Calculated properties

Q: What does HSE06 give for Li6OSI2 (Fm-3m)?
A: The theoretical direct gap Eg,dir is 4.605 eV.